r²SCAN predicts that LaMgPd5P2 in #123 has a width of hyperbolic range of 0.00 eV and a mean interband ε2 from 800 to 2500 nm of 35. r²SCAN gives Ti4W2C3S3 in #15 a resistivity times mean free path along worst axis of 32.7 ×10⁻¹⁶ Ω m². r²SCAN gives VGa3 in #139 an interband ε2 (0.5 eV) of 15, an interband ε2 (0.75 eV) of 15, an interband ε2 (1 eV) of 15, an interband ε2 (1.25 eV) of 16, an interband ε2 (1.5 eV) of 26 and an interband ε2 (2 eV) of 20. r²SCAN gives Ca2(SO4)(OH)2 in #15 an electron mass (at 19° from a) of 0.53 m_e, an electron mass (at 19° from the normal to the ab plane) of 0.54 m_e and an electron mass (along b) of 0.56 m_e.